## aluminum impurity at the CSL Σ3 (112)[1-10] symmetric tilt boundary in face-centred cubic copper, substitutional at a Cu site 3.2 Å from the GB plane, one solute per 0.63 nm²
r²SCAN results
remark: this method missed its lab check
E_seg relative to a substitutional site in bulk Cu (negative if bound): -0.02 eV